Relaxed structures from a DFT study of randomly placed Sn atoms on Si sites in TiSi2 (Fddd); 6.2 per 100 lattice sites, or 9% of the Si sites

They can include metastable forms, forms that only their symmetry keeps from distorting, and reference structures, such as a clean host or a free molecule. Many lattices were held, and may come from another functional. Learned potentials proposed many of the starting structures, and made any amorphous part.

A periodic cell (127 Si, 13 Sn and 70 Ti atoms), relaxed in PBEsol with the lattice free:
210
Lattice="-4.8385 -12.4486 4.3006 4.8432 4.1575 12.9298 -12.1112 8.3092 4.3129" pbc="T T T"
Ti -3.625 -2.076 2.141
Si -1.205 -0.713 2.123
Si -3.624 0.704 2.119
Si -1.214 -3.445 2.155
Ti -4.89 -8.272 4.203
Si -2.323 -1.424 4.199
Ti -4.876 0.029 4.204
Si -4.753 2.759 4.211
Ti -7.301 4.194 4.236
Si -4.852 -11.085 4.3
Si -2.473 -6.936 4.278
Si -4.827 -5.494 4.287
Ti -2.428 -4.151 4.292
Ti -7.168 -4.138 4.288
Si -4.819 -2.785 4.294
Si -7.189 -1.308 4.253
Ti -0.021 -0.007 4.297
Si -2.451 1.333 4.282
Si -7.271 1.41 4.279
Si -9.704 2.836 4.306
Si -9.74 5.537 4.275
Si -8.439 -9.018 6.427
Sn -3.666 -9.018 6.432
Si -10.863 -7.594 6.44
Si -6.072 -7.547 6.439
Si -6.013 -4.892 6.448
Si -3.623 -3.517 6.45
Ti -6.078 -2.113 6.438
Si -13.374 -0.679 6.406
Si -8.483 -0.7 6.393
Sn -3.629 -0.715 6.421
Si -6.108 0.642 6.395
Si -10.938 0.716 6.413
Si -1.235 0.753 6.389
Ti -8.536 2.039 6.449
Ti -3.575 2.125 6.45
Ti 1.196 2.098 6.424
Si -8.623 4.832 6.366
Ti -6.009 6.202 6.38
Ti -6.1 -10.418 6.451
Ti -8.4 -6.263 6.538
Ti -3.629 -6.17 6.455
Si -1.225 -4.837 6.458
Si -8.352 -3.514 6.508
Ti -1.182 -2.09 6.452
Ti -10.977 -2.023 6.494
Ti -13.343 2.082 6.458
Si -10.939 3.427 6.454
Sn -6.066 3.414 6.484
Si -1.208 3.461 6.505
Si -3.564 4.897 6.481
Ti -10.93 6.206 6.461
Si -8.566 7.514 6.486
Si -11.009 -4.782 6.55
Ti -9.606 -4.206 8.546
Si -12.232 -2.717 8.523
Si -14.504 -1.357 8.5
Si -9.586 -1.435 8.496
Ti -7.229 -0.061 8.528
Ti -12.195 0.058 8.502
Si -9.835 1.399 8.537
Ti -7.25 -8.306 8.604
Ti -2.428 -8.232 8.614
Si -9.66 -6.968 8.6
Si -4.833 -6.951 8.599
Si -12.143 -5.529 8.625
Si -7.182 -5.538 8.607
Si -2.425 -5.478 8.613
Ti -4.817 -4.167 8.605
Ti -0.009 -4.163 8.62
Ti -14.545 -4.139 8.621
Si -7.201 -2.824 8.596
Si -2.42 -2.796 8.605
Si -0.021 -1.467 8.643
Si -4.867 -1.447 8.65
Si -4.828 1.35 8.592
Si -12.159 2.83 8.597
Ti -9.761 4.131 8.623
Ti 0.024 4.224 8.64
Si -12.118 5.499 8.619
Sn -7.268 5.504 8.646
Si -2.358 5.502 8.629
Si -4.953 -9.698 8.683
Ti -2.42 -0.009 8.679
Sn 0.01 1.353 8.66
Si -7.399 2.638 8.721
Si -2.435 2.831 8.656
Si 2.394 2.819 8.747
Ti -4.739 4.149 8.707
Si -9.782 6.973 8.658
Si -8.36 -4.9 10.704
Sn -10.911 -3.522 10.725
Ti -8.427 -2.162 10.666
Ti -13.385 -2.125 10.745
Si -5.911 -0.682 10.676
Sn -10.944 -0.634 10.737
Si -13.352 0.861 10.748
Si -3.667 -7.516 10.76
Ti -6.016 -6.216 10.773
Ti -1.216 -6.123 10.773
Si -3.621 -4.845 10.766
Si -15.776 -3.532 10.757
Si -6.006 -3.432 10.775
Si -1.205 -3.405 10.761
Ti -3.598 -2.068 10.768
Ti 1.214 -2.062 10.799
Si -1.189 -0.695 10.795
Si -3.589 0.742 10.774
Sn -8.428 0.759 10.803
Ti -5.974 2.091 10.792
Ti -10.947 2.214 10.769
Si -3.575 3.419 10.816
Si 1.191 3.458 10.812
Si -8.514 3.594 10.821
Si -10.928 4.924 10.787
Si -1.186 4.88 10.793
Ti -3.571 6.193 10.769
Si -10.956 7.604 10.813
Sn -6.044 7.579 10.781
Si -8.583 8.98 10.784
Si 1.317 0.678 10.894
Ti -1.224 2.105 10.862
Si -5.915 4.729 10.898
Ti -8.584 6.27 10.878
Si -9.525 -5.549 12.798
Si -2.407 -6.91 12.924
Si -4.815 -5.487 12.927
Si -0.006 -5.469 12.927
Ti -7.233 -4.192 12.917
Ti -12.237 -4.094 12.927
Ti -2.411 -4.136 12.909
Si -14.595 -2.765 12.908
Si -4.773 -2.813 12.929
Si -0.009 -2.772 12.92
Si -12.142 -1.43 12.928
Si -2.388 -1.369 12.91
Sn -7.266 -1.328 12.909
Ti 0.013 0.01 12.94
Ti -4.783 0.053 12.909
Si -12.117 1.378 12.947
Si -2.388 1.354 12.935
Si -4.804 2.833 12.939
Si 0.025 2.789 12.941
Ti -2.401 4.16 12.936
Ti 2.424 4.157 12.931
Si 0.015 5.504 12.924
Si -2.412 6.955 12.926
Si -7.277 9.675 12.939
Si -9.665 -2.818 12.992
Si 2.449 1.389 12.965
Si -7.146 1.566 13.03
Si -9.702 2.815 12.951
Ti -7.267 4.204 12.965
Si -9.723 5.504 12.978
Si -4.807 5.575 12.966
Ti -9.659 8.273 12.975
Ti -4.806 8.348 13.01
Ti -9.752 0.048 13.096
Si -7.343 6.917 13.051
Si -1.227 -4.862 15.043
Si 1.191 -3.413 15.042
Si -3.529 -0.656 14.999
Si -6.111 0.625 15.031
Ti -3.57 2.119 15.004
Si -1.188 3.453 15.037
Si -1.228 -7.572 15.105
Ti -3.628 -6.219 15.078
Si -6.032 -4.891 15.068
Si -8.409 -3.403 15.099
Si -3.61 -3.432 15.085
Ti -6.037 -2.145 15.078
Ti -1.201 -2.066 15.077
Ti -10.855 -2.016 15.1
Sn -13.317 -0.651 15.137
Si 1.212 -0.699 15.079
Si -1.175 0.746 15.071
Ti -8.489 2.104 15.101
Si -10.912 3.484 15.089
Si -6.04 3.471 15.09
Si -8.491 4.887 15.096
Si -3.611 4.881 15.074
Ti -6.046 6.231 15.108
Ti -1.199 6.229 15.063
Si -8.478 7.606 15.139
Si -3.629 7.587 15.091
Si -6.081 9.015 15.093
Ti -8.466 10.389 15.122
Si -8.554 -0.658 15.211
Si -10.895 0.825 15.168
Si -2.404 -5.513 17.211
Ti -4.829 -4.222 17.218
Si -7.288 -2.818 17.247
Si -2.37 -2.832 17.233
Sn -4.828 1.48 17.23
Si -7.326 2.873 17.237
Ti -9.709 4.195 17.221
Ti -4.852 4.277 17.215
Si -7.296 5.558 17.229
Sn -4.823 -1.413 17.27
Si -9.713 -1.339 17.298
Ti -7.326 0.036 17.269
Si -9.691 1.411 17.262
Si -9.695 6.963 17.256
Ti -7.275 8.331 17.25
Si -7.272 11.109 17.254
Ti -12.066 0.064 17.35
Ti -8.474 -2.077 19.397
Si -10.907 -0.698 19.439
Si -8.537 0.722 19.385
Ti -10.938 2.092 19.376

A periodic cell (127 Si, 13 Sn and 70 Ti atoms), relaxed in PBEsol with the lattice free:
210
Lattice="-12.104 -4.1574 0.0007 2.4146 -12.4556 8.6206 -2.4165 8.3004 12.9266" pbc="T T T"
Ti -10.883 -6.216 2.145
Si -6.093 -3.425 2.139
Ti -8.486 -2.068 2.142
Si -8.49 -4.855 2.157
Si -1.137 -3.451 2.157
Si -10.865 -3.449 2.176
Ti -3.563 -2.098 2.23
Si -6.151 -0.669 2.239
Si -1.165 -0.698 2.168
Ti -2.369 -4.086 4.236
Si -4.934 -2.73 4.22
Ti -9.726 -8.259 4.302
Si -7.254 -6.863 4.276
Sn -2.388 -6.921 4.323
Si -9.691 -5.502 4.291
Si -4.871 -5.455 4.344
Si 0.067 -5.459 4.268
Ti -12.08 -4.144 4.307
Ti -7.274 -4.141 4.309
Si -9.689 -2.795 4.292
Si 0.006 -2.748 4.286
Si -7.314 -1.373 4.285
Si -2.376 -1.357 4.303
Si -12.077 -1.346 4.296
Ti -4.837 0.023 4.288
Si -2.378 1.373 4.289
Ti -4.822 -8.289 4.358
Si -3.511 -0.543 6.349
Si -3.538 -9.001 6.405
Si -11.004 -7.627 6.383
Ti -8.452 -6.215 6.388
Si -10.864 -4.883 6.444
Si -1.181 -4.936 6.433
Si -8.505 -3.452 6.446
Ti -10.892 -2.14 6.449
Ti -6.161 -2.109 6.376
Si -8.475 -0.786 6.43
Si -6.17 0.629 6.356
Si -1.158 0.757 6.438
Ti -3.559 2.137 6.382
Si -1.214 3.418 6.45
Si -8.487 -11.74 6.457
Ti -6.044 -10.464 6.485
Ti -10.9 -10.376 6.471
Ti -1.226 -10.345 6.457
Si 1.24 -8.928 6.475
Si -6.08 -7.624 6.496
Si -6.109 -4.918 6.483
Sn -3.631 -3.432 6.482
Ti -1.171 -2.035 6.462
Sn -10.887 0.721 6.456
Si -8.597 -8.96 6.588
Si -1.103 -7.626 6.558
Ti -3.682 -6.283 6.555
Ti -2.367 0.044 8.541
Ti -4.793 4.238 8.535
Sn -2.435 -13.859 8.638
Si -7.264 -13.815 8.62
Ti -9.68 -12.478 8.622
Ti -4.895 -12.509 8.623
Si -7.316 -11.148 8.609
Si 0.03 -9.661 8.621
Ti -2.373 -8.27 8.636
Sn -9.695 -6.954 8.624
Si 0.013 -6.941 8.644
Si -12.065 -5.464 8.56
Si -7.263 -5.49 8.629
Si -2.423 -5.507 8.638
Ti -0.036 -4.202 8.622
Ti -9.693 -4.093 8.621
Si -12.091 -2.794 8.63
Si -7.327 -2.85 8.597
Sn -4.824 -1.451 8.6
Si -9.712 -1.343 8.6
Ti -7.344 -0.013 8.605
Sn -4.878 1.452 8.57
Si -2.375 2.852 8.58
Si -9.582 -15.206 8.713
Ti 0.019 -12.443 8.691
Si -2.33 -11.031 8.661
Si -9.715 -9.796 8.659
Sn -4.827 -9.675 8.662
Ti -7.269 -8.327 8.686
Si -4.869 -6.892 8.669
Ti -4.897 -4.258 8.702
Si -2.27 -2.782 8.747
Ti -12.142 -0.023 8.673
Si -9.609 1.407 8.703
Si -7.311 2.874 8.658
Si -6.065 -11.73 10.748
Ti -8.492 -2.084 10.749
Si -10.905 -0.72 10.744
Si -3.593 3.406 10.731
Si -8.476 -13.174 10.758
Si -1.177 -11.755 10.806
Ti -8.466 -10.388 10.781
Ti 1.221 -10.376 10.777
Si -10.889 -9.032 10.783
Si -1.202 -9.032 10.778
Si -3.629 -7.612 10.793
Si 1.202 -7.62 10.752
Ti -1.212 -6.257 10.777
Ti -6.063 -6.223 10.799
Si -8.498 -4.882 10.783
Si -3.628 -4.905 10.799
Si -1.167 -3.566 10.83
Si -10.848 -3.395 10.807
Si -6.078 -3.448 10.791
Si -6.122 -0.657 10.815
Sn -1.218 -0.715 10.827
Si -13.323 0.725 10.775
Si -8.485 0.684 10.783
Si -3.625 0.727 10.833
Ti -10.914 2.054 10.777
Ti -1.216 2.146 10.751
Si -8.556 3.389 10.806
Sn -6.063 4.86 10.796
Ti -3.578 6.19 10.77
Ti -3.574 -10.411 10.865
Si -6.123 -8.985 10.905
Si -8.415 -7.618 10.89
Ti -10.887 -6.242 10.871
Ti -3.638 -2.158 10.886
Ti -6.113 2.039 10.851
Ti -7.238 -12.478 12.843
Si -9.779 -11.055 12.832
Si -7.157 -1.499 12.823
Ti -9.761 0.022 12.839
Si -4.887 -11.064 12.917
Si -2.411 -9.658 12.942
Ti -9.697 -8.306 12.942
Ti 0.007 -8.305 12.914
Si -2.422 -6.953 12.922
Si -4.84 -5.546 12.936
Si -0.026 -5.512 12.91
Ti -7.266 -4.194 12.94
Ti -2.433 -4.172 12.937
Si -9.649 -2.785 12.923
Si -12.104 -1.346 12.89
Ti -4.842 -0.02 12.93
Si -7.312 1.33 12.932
Si -12.137 1.353 12.912
Si -2.393 1.356 12.909
Si -9.746 2.775 12.939
Si -4.839 2.788 12.914
Ti -12.107 4.139 12.923
Ti -2.413 4.136 12.911
Si -9.75 5.449 12.9
Si -2.389 6.974 12.916
Si -7.292 -9.694 12.973
Ti -4.833 -8.317 12.952
Si -7.247 -6.934 12.962
Si -9.677 -5.519 12.964
Ti -12.043 -4.125 13.023
Si -4.859 -2.859 12.951
Si -0.008 -2.781 12.967
Ti -7.329 4.021 13.005
Si -4.683 5.547 13.032
Si -2.522 -1.436 13.066
Si -1.188 -7.559 15.043
Ti -10.974 -2.151 15.003
Si -13.279 -0.726 15.047
Sn -8.438 -0.699 14.984
Si -6.06 0.741 15.002
Ti -3.58 2.108 15.004
Ti -6.013 -10.351 15.103
Ti -10.929 -10.334 15.056
Si -3.621 -9.018 15.081
Si -8.475 -8.916 15.086
Si -10.889 -7.579 15.068
Si -6.06 -7.609 15.068
Ti -8.473 -6.238 15.086
Ti -3.621 -6.235 15.069
Si -10.889 -4.908 15.114
Si -6.052 -4.902 15.078
Si -1.211 -4.855 15.062
Si -8.478 -3.551 15.099
Si -3.646 -3.474 15.072
Ti -6.021 -2.135 15.075
Ti -1.202 -2.081 15.1
Si -3.658 -0.695 15.119
Si -1.244 0.702 15.084
Si -10.943 0.757 15.05
Ti -8.471 2.157 15.072
Si -6.029 3.443 15.095
Si -4.922 -6.894 17.139
Ti 0.047 -4.19 17.148
Si -2.498 -2.772 17.147
Si -9.666 -9.685 17.216
Ti -7.269 -8.297 17.236
Si -9.692 -6.977 17.226
Si 0.017 -6.942 17.215
Si -12.096 -5.545 17.246
Si -7.289 -5.514 17.208
Si -2.4 -5.507 17.224
Ti -4.856 -4.171 17.22
Si -12.172 -2.87 17.222
Si -7.231 -2.84 17.248
Si -4.852 -1.474 17.225
Ti -9.692 -4.241 17.252
Sn -9.773 -1.403 17.3
Ti -2.378 -0.046 17.25
Ti -6.148 -6.239 19.316
Si -3.6 -4.768 19.318
Si -10.84 -9.073 19.357
Si -8.506 -7.605 19.374
Ti -10.843 -6.207 19.394
Si -8.477 -4.91 19.388
Si -6.036 -3.445 19.42
Sn -1.164 -3.423 19.382

A periodic cell (127 Si, 13 Sn and 70 Ti atoms), relaxed in PBEsol with the lattice free:
210
Lattice="-12.1057 0.008 -4.306 -2.4141 -12.4577 8.6161 -2.4265 8.3035 12.918" pbc="T T T"
Si -10.949 0.717 -2.152
Ti -10.956 -2.059 -2.077
Si -8.631 -0.71 -2.058
Ti -9.674 -4.16 0.003
Si -12.125 -2.807 0.013
Si -7.245 -2.806 0.041
Si -9.725 -1.4 0.036
Si -4.809 -1.361 0.008
Ti -12.137 -0.007 -0.007
Ti -2.408 0.011 0.017
Si -9.759 1.314 -0.013
Ti -7.312 -0.103 0.074
Si -13.308 -7.674 2.13
Ti -10.826 -6.259 2.134
Sn -13.253 -4.829 2.063
Si -6.035 -3.452 2.141
Si -10.813 -3.375 2.143
Ti -8.46 -2.061 2.138
Ti -13.323 -1.989 2.117
Si -10.908 -0.672 2.115
Si -6.006 -0.705 2.139
Si -13.318 0.745 2.132
Si -8.448 -4.86 2.15
Ti -3.625 -2.095 2.15
Si -1.232 -0.742 2.163
Si -8.478 0.727 2.15
Si -3.59 0.682 2.2
Ti -6.014 2.034 2.245
Ti -10.915 2.084 2.154
Si -13.314 3.455 2.175
Ti -2.478 -4.121 4.21
Si -12.008 -1.406 4.211
Si -7.157 -1.403 4.196
Ti -9.747 0.059 4.216
Si -12.13 -9.625 4.271
Ti -9.706 -8.251 4.29
Si -12.054 -6.979 4.305
Si -7.257 -6.836 4.285
Si -9.646 -5.495 4.295
Si -4.835 -5.489 4.273
Ti -11.946 -4.14 4.297
Ti -7.242 -4.138 4.293
Si -9.624 -2.79 4.301
Si -4.846 -2.792 4.275
Si -2.443 -1.355 4.286
Ti -4.853 0.016 4.296
Si -12.154 1.378 4.291
Si -7.29 1.363 4.315
Si -2.424 1.361 4.33
Si -9.741 2.802 4.308
Si -4.834 2.776 4.321
Ti -7.277 4.148 4.309
Ti -12.118 4.177 4.306
Ti -10.986 -10.403 6.379
Si -6.069 -7.6 6.406
Ti -3.693 -6.28 6.381
Si -6.048 -4.882 6.444
Si -3.686 -3.428 6.412
Ti -6.029 -2.103 6.425
Sn -8.48 -0.712 6.404
Si -3.639 -0.691 6.405
Si -10.912 0.839 6.442
Ti -8.526 2.134 6.39
Si -5.966 3.504 6.379
Si -13.433 4.856 6.354
Sn -8.467 -11.746 6.453
Ti -5.95 -10.4 6.548
Si -13.284 -9.094 6.455
Si -3.628 -9.048 6.452
Si -8.472 -8.84 6.46
Si -10.863 -7.602 6.482
Ti -8.455 -6.219 6.454
Si -10.823 -4.946 6.47
Sn -13.338 -3.544 6.476
Si -8.458 -3.535 6.461
Ti -10.865 -2.143 6.463
Sn -13.313 -0.638 6.451
Si -6.023 0.777 6.466
Ti -3.631 2.09 6.466
Ti -13.329 2.173 6.456
Si -10.912 3.481 6.46
Si -8.472 4.889 6.475
Ti -13.188 -6.352 6.569
Si -4.98 -6.929 8.506
Si -2.51 -2.645 8.504
Si -4.812 -1.344 8.515
Ti -2.471 0.058 8.525
Si -2.425 -11.112 8.614
Si -14.547 -9.653 8.62
Sn -9.701 -9.703 8.643
Ti -2.368 -8.391 8.551
Ti -12.145 -8.265 8.631
Ti -7.222 -8.277 8.617
Si -9.669 -6.844 8.625
Si -7.276 -5.477 8.603
Ti -9.68 -4.128 8.63
Ti -4.9 -4.102 8.615
Si -7.281 -2.773 8.599
Ti -7.271 -0.013 8.612
Si -9.707 1.301 8.591
Si -4.812 1.327 8.64
Si -14.491 1.355 8.628
Si -12.097 2.694 8.616
Sn -7.244 2.795 8.614
Si -2.436 2.824 8.606
Ti -14.571 4.129 8.599
Ti -9.691 4.099 8.643
Ti -4.798 4.187 8.606
Sn -12.16 5.502 8.591
Si -2.443 5.535 8.587
Si -7.178 5.567 8.639
Si -14.593 6.995 8.634
Sn -9.646 6.995 8.599
Si -7.126 -11.082 8.739
Si -4.8 -9.638 8.657
Si -14.455 -6.9 8.735
Si -12.088 -5.478 8.659
Sn -2.486 -5.545 8.718
Ti -14.585 -4.176 8.722
Si -12.039 -2.749 8.713
Si -14.604 -1.408 8.713
Si -9.748 -1.37 8.701
Ti -12.062 0.015 8.698
Si -13.285 3.473 10.727
Ti -3.629 -10.452 10.786
Si -6.088 -9.071 10.803
Si -13.317 -7.579 10.805
Si -8.484 -7.607 10.769
Sn -3.635 -7.593 10.783
Ti -10.892 -6.224 10.773
Ti -6.117 -6.229 10.767
Si -13.31 -4.861 10.791
Si -8.487 -4.889 10.761
Si -10.887 -3.457 10.794
Si -6.141 -3.501 10.758
Ti -13.318 -2.08 10.796
Ti -8.514 -2.112 10.786
Ti -3.672 -2.088 10.761
Si -10.895 -0.718 10.813
Sn -6.058 -0.703 10.817
Si -13.308 0.708 10.782
Si -8.514 0.757 10.764
Si -3.622 0.828 10.79
Ti -10.89 2.065 10.766
Si -3.648 3.444 10.76
Si -6.016 4.859 10.783
Ti -8.419 6.14 10.846
Ti -3.63 6.222 10.763
Si -5.983 7.538 10.76
Si -11.002 -8.959 10.86
Si -3.87 -4.728 10.921
Ti -6.009 2.119 10.853
Si -8.537 3.441 10.873
Si -10.824 4.845 10.858
Si -14.391 2.71 12.793
Si -7.278 -6.97 12.926
Si -12.082 -6.931 12.904
Si -14.548 -5.499 12.898
Si -9.658 -5.547 12.891
Ti -12.112 -4.153 12.912
Ti -7.274 -4.176 12.922
Si -14.545 -2.782 12.918
Si -9.685 -2.814 12.917
Si -4.872 -2.797 12.938
Si -12.12 -1.364 12.909
Ti -14.51 -0.004 12.92
Ti -9.678 -0.01 12.929
Si -12.07 1.33 12.912
Si -7.25 1.361 12.934
Si -9.702 2.762 12.948
Si -4.826 2.818 12.945
Ti -7.251 4.152 12.921
Si -4.83 5.512 12.921
Ti -4.885 -8.335 13.006
Si -4.905 -5.58 12.976
Si -7.35 -1.456 13.006
Ti -4.782 0.041 13.013
Ti -13.316 -6.221 14.936
Si -10.791 -4.814 14.953
Si -13.358 -3.469 15.021
Si -8.435 -3.405 15.047
Ti -10.929 -2.093 14.978
Si -8.372 -0.616 15.014
Si -6.06 3.426 15.041
Si -6.052 -7.562 15.085
Ti -8.457 -6.203 15.072
Ti -3.642 -6.213 15.086
Si -15.744 -4.884 15.081
Si -6.051 -4.841 15.085
Si -3.656 -3.429 15.1
Ti -15.74 -2.092 15.069
Ti -6.035 -2.065 15.093
Si -13.309 -0.726 15.053
Si -3.633 -0.706 15.124
Si -10.877 0.706 15.067
Si -6.033 0.738 15.081
Ti -8.465 2.083 15.064
Ti -3.621 2.069 15.055
Si -3.626 4.862 15.057
Ti -9.553 -4.213 17.141
Si -12.273 -2.636 17.079
Si -7.213 -5.511 17.221
Ti -4.831 -4.154 17.236
Ti -14.577 -4.062 17.229
Si -7.189 -2.845 17.249
Sn -9.658 -1.39 17.205
Si -4.831 -1.361 17.244
Ti -7.205 0.04 17.215
Si -4.814 1.374 17.205
Si -6.026 -3.443 19.398
